{"compound": "scandium indium sulfide (ScInS₃)", "system": "neutral point defect V_S (next to 1 In and 2 Sc) in a sheet, 20-atom host supercell", "method": "r2SCAN", "calculated max. energy gap near EF [eV]": 1.895, "calculated energy gap between occupied and unoccupied states [eV]": 1.895}
{"compound": "copper mercury tin telluride (Cu₂HgSnTe₄)", "space_group": "#121", "system": "point defect Ag_Cu, 1/8 substitution", "method": "HSE06", "calculated max. energy gap near EF [eV]": 0.417, "calculated energy gap between occupied and unoccupied states [eV]": 0.417}
{"compound": "calcium gallium oxide (Ca₂Ga₂O₅)", "space_group": "#46", "system": "point defect Al_Ga (6-fold site), 1/8 substitution", "method": "RS-DDH", "calculated max. energy gap near EF [eV]": 5.218, "calculated energy gap between occupied and unoccupied states [eV]": 5.218}
{"compound": "trirutile NiTa₂O₆", "system": "point defect Ca_Ta, 1/8 substitution", "method": "HISS", "remark": "doubtful", "calculated max. energy gap near EF [eV]": 1.333, "calculated energy gap between occupied and unoccupied states [eV]": 0.390}